Computed values

formula	space group	method	result
In5Ga2As7	R3m	HSE06	calculated smallest direct gap 0.366 eV
W2MoSe4Te2	P3m1	HSE06+D3	calculated smallest direct gap 1.404 eV; mh* (harmonic average over directions) 0.709 m₀